Calculated properties

When the Ge_Ga-Cd_Ga complex in GaN (charge +1, spin 1/2, about C1 symmetry, nucleus: Ga with 4 N at 1.93 to 1.95 Å, 1.95 Å from the atom with the most spin, the lower in isotropic coupling's size of 2 such) is calculated with r2SCAN on HSE06 geometries (remark: the isotropic part lacks core polarization; in a test radical the isotropic part was over 25% off the all-electron value), the Fermi contact term for ⁶⁹Ga is -71.5 MHz and the b(⁶⁹Ga) (axial hf term, A∥ = a + 2b) is 1.79 MHz.
When the Se_As-N_As complex in AsGa (charge 0, spin 1/2, about Cs symmetry, nucleus: Ga with 4 As at 2.45 to 2.47 Å, 4.31 Å from the atom with the most spin, mean of 2 alike) is calculated with r2SCAN on HSE06 geometries (remark: this charge is never the stable one; the cell is far too small for this state; rough, as it's sensitive to the k-mesh; the isotropic part lacks core polarization; in a test radical the isotropic part was over 25% off the all-electron value), the Fermi contact term for ⁶⁹Ga is 191 MHz and the b(⁶⁹Ga) (axial hf term, A∥ = a + 2b) is 3.37 MHz.
We ran DD-PBE0 on HSE06 geometries on the Li_Ga-Ca_Ga complex in beta-Ga₂O₃ (charge -2, spin 1/2, on the Ga site with 4 O at a mean 1.84 Å and the Ga site with 6 O at a mean 2.00 Å, about C1 symmetry, nucleus: Ga with 6 O at 1.93 to 2.03 Å, 1.93 Å from the atom with the most spin) (remark: the isotropic part lacks core polarization) and found that its Fermi contact term for ⁶⁹Ga is -84.6 MHz and its b(⁶⁹Ga) (axial hf term, A∥ = a + 2b) is -0.84 MHz.
We ran r2SCAN on HSE06 geometries on the V_Ga-N_P complex in GaP (charge -1, spin 1, about C3v symmetry, nucleus: Ga with 4 P at 2.36 to 2.37 Å, 4.64 Å from the atom with the most spin, mean of 3 alike) (remark: the isotropic part lacks core polarization; in a test radical the isotropic part was over 25% off the all-electron value) and found that its Fermi contact term for ⁶⁹Ga is -5.45 MHz and its b(⁶⁹Ga) (axial hf term, A∥ = a + 2b) is -0.19 MHz.